DFT results

At the r²SCAN level, the (0001) surface of Nb4GaC2 (P63/mmc) shows a work function of 4.7 eV.
According to GGA-PBEsol, the (111) surface of A15 Nb3Si (Pm-3n) has a work function of 3.8 eV.
At the r²SCAN level, the (11-24) surface of SrLaGa4 (P6/mmm) shows a work function of 3.5 eV.
According to r²SCAN, the (210) face of AlFe2Hf (Fm-3m) has a work function of 4.0 eV.